Calculated properties

HSE06 hybrid DFT run on 4H-SiC (P63mc), P on Si's site, in its lowest form at each charge (remark: not checked against measurements) finished: lowest of the three principal elastic dipole components, charge +1, Fermi level pinned to the VBM (positive = lattice dilation) = -6.7 eV, elastic dipole P_mid (intermediate eigenvalue, positive for outward expansion of the crystal), charge +1, E_F = VBM = -2.4 eV, highest elastic dipole principal value for the defect with charge +1, Fermi level at the top of the valence band (expansion positive) = -2.4 eV